When rhombohedral Zn$_4$MgSSe$_4$ (space group R3m) is calculated with DFT-r2SCAN, the calculated min. direct gap is 2.037 eV.
We ran DFT-PBEsol on trigonal NaKFrSb (space group P$\bar{3}$m1) (remark: without LO-TO splitting) and found that its highest optical phonon frequency at Γ is 147 cm-1.